Calculated properties

Calculations on inward diffusive transport of C at the mixed Si–Ti termination of TiSi(210) (axes b < c < a, 1.0 C atoms/nm², from its most stable site on the surface to that up to 2.15 Å deep) with BEEF-vdW + harmonic transition-state theory on rescaled rev-vdW-DF2 geometries and vibrations (remark: not checked against measurements) yield a log₁₀ rate constant (s⁻¹) at 200 °C of 6.7, a log₁₀ rate constant (s⁻¹) at 300 °C of 7.8 and a log₁₀ rate constant (s⁻¹) at 400 °C of 8.5.
Calculations on inward diffusion of N at the Al-terminated γ-TiAl(110) surface (indices of the four-atom cell, 1.5 N atoms/nm², from its most stable site on the surface to that up to 2.15 Å deep) with RPBE + harmonic transition-state theory on rescaled rev-vdW-DF2 geometries and vibrations (remark: not checked against measurements) yield a log₁₀ rate constant (s⁻¹) at 200 °C of -4.3, a log₁₀ rate constant (s⁻¹) at 300 °C of -1.3 and a log₁₀ rate constant (s⁻¹) at 400 °C of 0.8.
With rev-vdW-DF2 + harmonic transition-state theory, we obtain for outward migration of carbon at Ru(10-11) (initial state: most stable subsurface site down to 2.15 Å, final state: most stable surface site, 1.5 C atoms nm⁻²) (remark: this method missed its lab check) a log₁₀ rate constant (s⁻¹) at 200 °C of 12.6, a log₁₀ rate constant (s⁻¹) at 300 °C of 12.7 and a log₁₀ rate constant (s⁻¹) at 400 °C of 12.7.
With rev-vdW-DF2 + harmonic transition-state theory, we obtain for inward diffusion of F at the Si-terminated C49-TiSi2(021) surface (axes a < c < b, 1.2 F atoms/nm², from its most stable site on the surface to that up to 2.37 Å deep) (remark: not checked against measurements; the real surface would probably be partly covered by its own adatoms) a log₁₀ rate constant (s⁻¹) at 200 °C of -21.6, a log₁₀ rate constant (s⁻¹) at 300 °C of -15.6 and a log₁₀ rate constant (s⁻¹) at 400 °C of -11.4.
Calculations on the reaction Si-C + HBr → Si-Br + H-C of one molecule with one Si-C bond in hydrogenated amorphous silicon carbide (SiC:H) with 42% H (modelled as Si40C44H60) (at one 1.92 Å bond picked as typical, with the attacked Si bonded to 4 C, and the leaving C to 2 H and 2 Si at angles of 103°, 109° and 120° to the bond) with transition-state theory on r²SCAN+rVV10 (remark: not checked against measurements; the glass is a bond-switching model; other bonds change too; may be several orders of magnitude too high; the highest of 2 saddles; a higher saddle may lie on the way; no tunnelling or back reaction) yield a log10(k/s⁻¹) at 25 °C, with the molecule already next to the bond of 8.7 and a common logarithm of the rate per bond in s⁻¹ at sorption equilibrium with 1 bar of gas at 25 °C of -53.7.
Calculations on outward H diffusion at the Si-terminated (10-11) facet of hexagonal MoSi2 (9.8 hydrogen atoms per square nanometre adsorbed (7 per cell), the most weakly bound one diffusing from its most stable site between 2.15 and 4.3 Å deep to its most stable site up to 2.15 Å deep, the others staying on the surface, tunnelling not included) with r²SCAN+rVV10 + harmonic transition-state theory on rescaled rev-vdW-DF2 geometries and vibrations (remark: not checked against measurements) yield a log₁₀ rate constant (s⁻¹) at 200 °C of 8.8, a log₁₀ rate constant (s⁻¹) at 300 °C of 9.6 and a log₁₀ rate constant (s⁻¹) at 400 °C of 10.2.
Calculations on outward diffusion of O at the Al/Ru-terminated RuAl(110) surface (the most weakly bound atom of an adsorbed layer of 10.5 O atoms/nm² (8 per cell), with the others left on the surface, from its most stable site 2.15 to 4.3 Å deep to that up to 2.15 Å deep) with r²SCAN+rVV10 + harmonic transition-state theory on rescaled rev-vdW-DF2 geometries and vibrations (remark: not checked against measurements; the slab may have a lower magnetic state) yield a log₁₀ rate constant (s⁻¹) at 200 °C of 0.6, a log₁₀ rate constant (s⁻¹) at 300 °C of 2.8 and a log₁₀ rate constant (s⁻¹) at 400 °C of 4.3.
With RPBE + harmonic transition-state theory on rescaled rev-vdW-DF2 geometries and vibrations, we obtain for outward hopping of H at the Si termination of Mo3Si(110) (10.3 H atoms per nm² adsorbed (7 per cell), weakest-bound atom only, from its most stable site no deeper than 2.15 Å to the most stable adsorption site, remaining H left on the surface, over-the-barrier only) (remark: not checked against measurements; a lower route may have been missed) a log₁₀ rate constant (s⁻¹) at 200 °C of 9.5, a log₁₀ rate constant (s⁻¹) at 300 °C of 10.1 and a log₁₀ rate constant (s⁻¹) at 400 °C of 10.6.
With RPBE + harmonic transition-state theory on rescaled rev-vdW-DF2 geometries and vibrations, we obtain for outward diffusion of C at the Sc-terminated ScSi(010) surface (axes c < a < b, 1.7 C atoms/nm², from its most stable site up to 2.15 Å deep to that on the surface) (remark: not checked against measurements; a host atom moved far off its site; run without spin, though it may be magnetic) a log₁₀ rate constant (s⁻¹) at 200 °C of -0.2, a log₁₀ rate constant (s⁻¹) at 300 °C of 2.0 and a log₁₀ rate constant (s⁻¹) at 400 °C of 3.6.
With transition-state theory on r²SCAN+rVV10, we obtain for the reaction W-O + HBr → W-Br + H-O of one molecule with one W-O bond in a-WO3 (typical site: r(W–O) = 1.69 Å, attacked W bonded to 5 O, leaving O bonded to 1 W) (remark: not checked against measurements; a learned potential made the glass; its cells are open ones, with large voids; the search is unsure in glasses with a metal; the attacked bond doesn't fully break; no tunnelling or back reaction) a log10(k/s⁻¹) at 400 °C, with the molecule already next to the bond of 3.7, a common logarithm of the rate per bond in s⁻¹ at sorption equilibrium with 1 bar of gas at 400 °C of 0.3, a log10(k/s⁻¹) at 900 °C, with the molecule already next to the bond of 6.9 and a common logarithm of the rate per bond in s⁻¹ at sorption equilibrium with 1 bar of gas at 900 °C of 2.4.
With r²SCAN+rVV10 + harmonic transition-state theory on rescaled rev-vdW-DF2 geometries and vibrations, we obtain for outward diffusion of O at the Pd(111) surface (the most weakly bound atom of an adsorbed layer of 10.1 O atoms/nm² (6 per cell), with the others left on the surface, from its most stable site up to 2.15 Å deep to that on the surface) (remark: not checked against measurements; a host atom moved far off its site; metastable, as a structure with a displaced host atom lies lower; the highest saddle may be that of a move along the surface; rough, as the saddle is mainly a motion of other atoms; the saddle leads to a state with another adatom moved) a log₁₀ rate constant (s⁻¹) at 200 °C of 3.5, a log₁₀ rate constant (s⁻¹) at 300 °C of 5.3 and a log₁₀ rate constant (s⁻¹) at 400 °C of 6.5.
With transition-state theory on r²SCAN+rVV10, we obtain for the reaction Ge-O + NH3 → Ge-NH2 + H-O of one molecule with one Ge-O bond in a-GeO2 (one 1.76 Å bond taken as representative, with Ge–O = 1.76, 1.76, 1.76, 1.77 Å around the attacked Ge and the leaving O bonded to 2 Ge at 126° to the bond) (remark: not checked against measurements; a learned potential made the glass; other bonds change too; may be several orders of magnitude too high; the highest of 2 saddles; includes the molecule's move from another atom, where it may react more easily; a higher saddle may lie on the way; no tunnelling or back reaction) a log10(k/s⁻¹) at 25 °C, with the molecule already next to the bond of -17.9.